compound, case, functional, remark, intrinsic Ec from the steepest slope of the path (forward) [MV/cm], "Ec (intrinsic, max. path slope, backward) [MV/cm]"
ferroelectric Pca21-phase HfO2 with uncompensated V_O (6.25% of O sites), "stress-free Hf32O60 supercell, uniform ferroelectric switching through the tetragonal phase", LDA, the same calculation in r2SCAN+rVV10 missed its lab check; real films switch at far lower fields, 18.0, 18.0
polar orthorhombic (Pca21) HfO2 with Ba on 3.12% of the cation sites and compensating vacancies on 1.56% of the O sites, "(001) film at -3% biaxial strain, one quasi-random Hf31BaO63 cell, uniform polarization reversal with oxygen crossing the cation planes, through Pbcm", r2SCAN, the same calculation in r2SCAN+rVV10 missed its lab check; real films switch at far lower fields, 21.6, 19.4